Calculated properties

NaLu2AgO4 (sodium lutetium silver oxide) [P-3m1], (0001) face, against: InP / band alignment (HSE06, as a correction to r²SCAN+rVV10) (remark: about 2.9 eV more on a face of like energy) / hole barrier height Φh from InP (HSE06, most stable facet): -2.91 eV / HSE06 min(CBO, VBO) vs. InP: -2.91 eV
LiSbO3 [R3c], (11-20) surface, against: InP / band alignment (HSE06, as a correction to r²SCAN+rVV10) (remark: about 1.4 eV less on a face of like energy) / hole barrier height Φh from InP (HSE06, most stable facet): 3.88 eV